Simulation summary

Task: estimate the DFT-r2SCAN result for an N dangling bond (backed by two Si) near the interface of SiO2 on Si3N4 (model 2) (2.9 Å from interface 2 on the amorphous Si₃N₄ side) (remark: one site in one model; shallow levels aren't counted).
Answer: stable charge state at the VBM of amorphous Si₃N₄ 0.00 e and q at EF = E_CBM of amorphous Si₃N₄ -1 e